First-principles data

compound, symmetry, system, method, remark, 1/(e·abs(mean RH)) at 295 K [×10²² cm⁻³], Hall mobility per nm of mean free path at 295 K [cm²/(V s)]
SrAl2, Imma, "r2SCAN structure, axes a < c < b", r²SCAN + spin-orbit coupling + Boltzmann transport with a constant mean free path, the same calculation in r2SCAN missed its lab check; so anisotropic that a polycrystal's value can lie far from the mean, 1.59, 0.733
Ca7Tl3N2 (calcium thallium nitride), "Cmmm, #65", "geometry optimized at the r²SCAN level, axis convention c < a < b", HSE06 + Boltzmann transport with a constant mean free path, the same calculation in r2SCAN missed its lab check; may not be converged; so anisotropic that a polycrystal's value can lie far from the mean, 1.23, 2.20